Simulation summary

[r2SCAN+rVV10] GaGeS (space group R-3m): enthalpy of formation = -0.5 eV/atom
[PET-OMAD-S (machine-learned potential)] LiZrIrSn (space group F-43m): lowest optical-branch frequency at the BZ center (negative for an imaginary mode) = 143.4 cm^-1
[DFT-PBEsol] ordered Hf0.5Zr0.5Al (space group Amm2, no. 38): intrinsic resistivity at 300 K = 31 μΩ-cm
[r2SCAN+rVV10] Sn3NO4F3 (space group R3, no. 146): harmonic average of the effective mass of holes over crystal directions = 5.146 m₀